DFT results

crystal  system  theory  remark  result
silicon diffusion along the CSL heterointerface of W(110) and N-terminated TiN(111)  surface cell ratio 14:13, misorientation 0.8°, ε1 = 0.8% and ε2 = -2.2% in TiN  DFT-PBEsol  the same calculation in r2SCAN missed its lab check; an idealized interface  segregation energy from its most stable site in bulk W (negative if bound) -0.39 eV
bcc W Σ13(431)[-111] symmetric tilt GB with C solute  0.98 at/nm² of solute  DFT-PBEsol  the same calculation in r2SCAN missed its lab check  segregation energy from its most stable site in bulk W (negative if bound) (most stable site) -2.28 eV